First-principles data

Cr$_3$MnFe$_4$Al$_8$Si$_8$H (P1, triclinic), no spin / DFT (r2SCAN) / heat of formation -0.18 eV atom⁻¹
BaLaCuS$_3$ (Pnma, orthorhombic) / DFT (r2SCAN) / heat of formation -2.00 eV atom⁻¹
PbTi$_3$O$_7$ (P2$_1$/m, monoclinic) / hybrid DFT (HSE06) / heat of formation -2.84 eV atom⁻¹
Ca$_2$Fe$_2$O$_5$ (Pnma, orthorhombic) / DFT (r2SCAN) / heat of formation -2.42 eV atom⁻¹ [observed: formation enthalpy -511.3 kcal/mol (298 K)]